DFT results

We ran r2SCAN+SOC on the (100) facet of WMo$_2$Al$_8$ (C2/m, monoclinic) (13.5 Å thick) (remark: doubtful: it includes the strain energy of another functional's geometry) and found that its surface energy is 2.47 J/m2.

We ran HSE06 on the (110) facet of Co$_2$Hf$_3$Si$_4$ (C2/m, monoclinic) (10.7 Å thick) (remark: doubtful: it includes the strain energy of another functional's geometry) and found that its surface energy is 2.11 J/m2.

When the (100) facet of TeSe (P2$_1$2$_1$2$_1$, orthorhombic) (9.5 Å thick) is calculated with PBEsol, the surface energy is 0.19 J/m2.

We ran PBEsol on the (10$\bar{1}$0) facet of LuCuAl (P$\bar{6}$2m, hexagonal) (12.1 Å thick) and found that its surface energy is 1.75 J/m2.

We ran MS-B86bl on the (10$\bar{1}$1) facet of Co$_2$Al$_3$ (R$\bar{3}$m, rhombohedral) (9.4 Å thick) (remark: doubtful: it includes the strain energy of another functional's geometry) and found that its surface energy is 1.44 J/m2.

We ran r2SCAN on the (11$\bar{2}$0) facet of Ba$_2$AuO$_2$I (R$\bar{3}$m, rhombohedral) (10.8 Å thick) and found that its surface energy is 0.45 J/m2.

We ran EAM (force field) on the (11$\bar{2}$0) facet of Pd$_2$NiAu (R$\bar{3}$m, rhombohedral) (8.3 Å thick) and found that its surface energy is 1.53 J/m2.

When the (100) surface of HfTi2N2 (Immm) (6.2 Å film) is calculated with MACE-MPA-0 (machine-learned potential), the surface energy is 2.50 J/m2.

We ran LDA on the (100) surface of Cs2PbCl2At2 (I4/mmm) (14.1 Å film) (remark: doubtful: it includes the strain energy of another functional's geometry) and found that its surface energy is 0.19 J/m2.

When the (100) facet of Ag$_3$Sn (I4/mmm, tetragonal) (4.2 Å thick) is calculated with PET-MAD-S 1.6 (machine-learned potential), the surface energy is 0.79 J/m2.

We ran r2SCAN on the (100) facet of YAu$_3$Ga$_2$ (C2/m, monoclinic) (15.2 Å thick) and found that its surface energy is 1.09 J/m2.

When the (100) surface of Zr2WGe2 (P4/mbm) (6.8 Å film) is calculated with PBEsol, the surface energy is 2.46 J/m2.